Computed values

crystal & space group & system & functional & calculated direct gap E$_{g}$,dir [eV] & optical transition energy (median) [eV] \\
\hline
Zn$_{8}$SeTe$_{7}$ & Pmm2 & +2.4% shear deformation between [100] and [001] & TPSSh & 1.734 & 5.229 \\